β-Si3N4, Si-site Tc (TcSi), charge 0, spin 1/2, about Cs symmetry, nucleus: Si with 4 N at 1.70 to 1.74 Å, 3.01 Å from the atom with the most spin, mean of 2 alike
functional: PBEsol on HSE06 geometries
spin-up minus spin-down electron count in the atom's Voronoi cell: 0.008 electrons

diamond cubic Si (Fd-3m), Au on Si's site next to Sb on Si's site, charge -1, spin 1/2, about Cs symmetry, nucleus: Si with 4 Si at 2.36 to 2.37 Å, 3.8 Å from the atom with the most spin, mean of 2 alike
functional: PBEsol on HSE06 geometries
spin-up minus spin-down electron count in the atom's Voronoi cell: 0.038 electrons

monoclinic HfO2, F-Lu pair (FO–LuHf), charge -1, spin 1/2, on the O site with 3 Hf at a mean 2.08 Å, about C1 symmetry, nucleus: Hf with 7 O at 2.04 to 2.26 Å, 5.65 Å from the atom with the most spin
functional: hybrid DFT (HSE06)
spin-up minus spin-down electron count in the atom's Voronoi cell: 0.010 electrons
s-orbital spin population in the atom's PAW sphere: 0.001 electrons
d contribution to the site's PAW-sphere spin magnetisation: 0.010 electrons

rutile (TiO2), Ti-site Cr (CrTi), charge 0, spin 1, about C2 symmetry, nucleus: Ti with 6 O at 1.92 to 2.05 Å, 3.52 Å from the atom with the most spin, mean of 4 alike
functional: hybrid DFT (HSE06)
spin-up minus spin-down electron count in the atom's Voronoi cell: 0.007 electrons
d contribution to the site's PAW-sphere spin magnetisation: 0.007 electrons

diamond-cubic Ge (Fd-3m), Co on Ge's site, at the measured lattice, charge -1, spin 1, about C3v symmetry, nucleus: Ge with 4 Ge at 2.44 to 2.46 Å, 3.99 Å from the atom with the most spin, mean of 3 alike
functional: PBEsol on HSE06 geometries
remark: a mean over unlike nuclei or directions; sensitive to the k-mesh
spin-up minus spin-down electron count in the atom's Voronoi cell: 0.001 electrons

4H-SiC (P63mc), B on Si's site next to Ge on Si's site, 4H polytype, charge 0, spin 1/2, on the hexagonal site of Si and the hexagonal site of Si, about C1 symmetry, nucleus: Si with 4 C at 1.86 to 1.89 Å, 1.86 Å from the atom with the most spin, the higher in isotropic coupling's size of 2 such
functional: DD-PBE0 on HSE06 geometries
spin-up minus spin-down electron count in the atom's Voronoi cell: 0.007 electrons

cubic GaAs, N-Sn pair (NAs–SnGa), charge 0, spin 1/2, about C3v symmetry, nucleus: Ga with 4 As at 2.45 to 2.46 Å, 6.47 Å from the atom with the most spin, mean of 3 alike
functional: PBEsol on HSE06 geometries
remark: a mean over unlike nuclei or directions
spin-up minus spin-down electron count in the atom's Voronoi cell: 0.019 electrons

ordered Hf0.5Zr0.5O2 (Pc), La-W pair (LaZr–WHf), polar orthorhombic phase, Hf and Zr in alternate (001) planes, charge -3, spin 1, about C1 symmetry, nucleus: W with 6 O at 2.07 to 2.29 Å and 1 Zr at 2.85 Å, part of the defect and with the most spin
functional: r2SCAN on HSE06 geometries
spin-up minus spin-down electron count in the atom's Voronoi cell: 1.459 electrons

zinc-blende InP (F-43m), N on P's site next to P on In's site, charge +1, spin 1/2, about C3v symmetry, nucleus: In with 4 P at 2.54 to 2.61 Å, 7.05 Å from the atom with the most spin, mean of 3 alike
functional: hybrid DFT (HSE06)
remark: this charge is never the stable one
spin-up minus spin-down electron count in the atom's Voronoi cell: 0.003 electrons
p-projected spin magnetization within the atom's PAW sphere: 0.002 electrons

hafnon (HfSiO4), B-N pair (BSi–NO), charge -1, spin 1/2, about Cs symmetry, nucleus: Hf with 7 O at 2.11 to 2.36 Å and 1 N at 2.24 Å, 2.24 Å from the atom with the most spin
functional: hybrid DFT (HSE06)
spin-up minus spin-down electron count in the atom's Voronoi cell: -0.007 electrons
s-orbital spin population in the atom's PAW sphere: -0.001 electrons
p-projected spin magnetization within the atom's PAW sphere: -0.001 electrons
d contribution to the site's PAW-sphere spin magnetisation: -0.009 electrons

monoclinic ZrO2 (P21/c), Ru on Zr's site, charge -3, spin 1/2, about C1 symmetry, nucleus: Zr with 7 O at 2.01 to 2.30 Å and 1 Ru at 2.79 Å, 2.79 Å from the atom with the most spin
functional: hybrid DFT (HSE06)
remark: this charge is never the stable one
spin-up minus spin-down electron count in the atom's Voronoi cell: -0.022 electrons
s-orbital spin population in the atom's PAW sphere: -0.002 electrons
d contribution to the site's PAW-sphere spin magnetisation: -0.015 electrons

zircon (ZrSiO4), P-Y pair (PSi–YZr), charge +1, spin 1/2, about Cs symmetry, nucleus: Si with 4 O at 1.59 to 1.69 Å, 1.69 Å from the atom with the most spin
functional: r2SCAN on HSE06 geometries
spin-up minus spin-down electron count in the atom's Voronoi cell: -0.013 electrons

hexagonal La2O3, Al-vacancy pair (AlLa–VO), charge -1, spin 1/2, on the O site with 4 La at a mean 2.39 Å, about Cs symmetry, nucleus: La with 7 O at 2.36 to 2.77 Å, 4.01 Å from the atom with the most spin, mean of 2 alike
functional: hybrid DFT (HSE06)
spin-up minus spin-down electron count in the atom's Voronoi cell: 0.003 electrons
d contribution to the site's PAW-sphere spin magnetisation: 0.001 electrons
f-electron spin density integrated over the atomic PAW sphere: 0.001 electrons

zinc-blende GaP (F-43m), Ga-site Hf (HfGa), charge -1, spin 1, about C3v symmetry, nucleus: P with 3 Ga at 2.34 Å and 1 Hf at 2.48 Å, 2.48 Å from the atom with the most spin, mean of 3 alike
functional: r2SCAN on HSE06 geometries
spin-up minus spin-down electron count in the atom's Voronoi cell: 0.073 electrons

zinc-blende SiGe (F-43m), Zn on Si's site, an ordered alloy, charge -1, spin 1/2, about Cs symmetry, nucleus: Si with 4 Ge at 2.40 Å, 6.02 Å from the atom with the most spin, mean of 2 alike
functional: DD-PBE0 on HSE06 geometries
remark: probably depends on the cell's size
spin-up minus spin-down electron count in the atom's Voronoi cell: 0.012 electrons

rutile SnO2 (P42/mnm), Sn-site Ni (NiSn), charge -1, spin 3/2, about D2h symmetry, nucleus: Sn with 6 O at 2.04 to 2.09 Å, 3.15 Å from the atom with the most spin, mean of 2 alike
functional: PBEsol on HSE06 geometries
remark: the ground state is unsure
spin-up minus spin-down electron count in the atom's Voronoi cell: 0.000 electrons

BN (F-43m), C on N's site next to a vacancy of N, charge -1, spin 1/2, about Cs symmetry, nucleus: B with 3 N at 1.53 to 1.60 Å, with the most spin
functional: hybrid DFT (HSE06)
spin-up minus spin-down electron count in the atom's Voronoi cell: 0.297 electrons
s-orbital spin population in the atom's PAW sphere: 0.042 electrons
p-projected spin magnetization within the atom's PAW sphere: 0.151 electrons

cubic diamond (C), As-C pair (As_C–C_i), charge +2, spin 1/2, about Cs symmetry, nucleus: C with 3 C at 1.40 to 1.49 Å and 1 As at 1.82 Å, 2.15 Å from the atom with the most spin
functional: r2SCAN on HSE06 geometries
spin-up minus spin-down electron count in the atom's Voronoi cell: 0.089 electrons